DFT results

Q: What does r2SCAN give for the (100) surface plane of Al₂VTi (I4/mmm) (slab thickness = 7.7 Å)?
A: The mean NN distance is 2.676 Å, the vertical distance between the film's topmost and bottommost nuclei is 5.857 Å and the minimum interatomic distance is 2.648 Å.

Task: estimate the r2SCAN result for the (10-10) surface of Pd6InBi2 (P-62m) (6.5 Å film).
Answer: mean NN distance 2.691 Å, vertical distance between the film's topmost and bottommost nuclei 4.440 Å and minimum interatomic distance 2.662 Å

Task: estimate the PBEsol result for the (001) surface plane of AgCeSi₂ (Cmcm) (slab thickness = 6.2 Å).
Answer: mean NN distance 2.553 Å, vertical distance between the film's topmost and bottommost nuclei 4.202 Å and minimum interatomic distance 2.326 Å

Task: estimate the HSE06 result for the (010) surface plane of Zn₂MgSSe₂ (Imm2) (slab thickness = 10.0 Å).
Answer: mean NN distance 2.404 Å, vertical distance between the film's topmost and bottommost nuclei 8.426 Å and minimum interatomic distance 2.295 Å